First-principles data

DFT-PBEsol run on Mo2N (I4_1/amd), randomly distributed Al_Mo substitutional defects, 9% of Mo sites, equivalent to 6.2 per 100 total lattice sites (remark: the perfect host distorts too; even the perfect host changes shape in PBEsol, so it may not keep this structure) finished: volumetric mass density = 9.10 g/cm^3, (V − V_perfect)/V_perfect at equal number of lattice sites (uncertainty ≥ 0.5 pp) = -1.3 %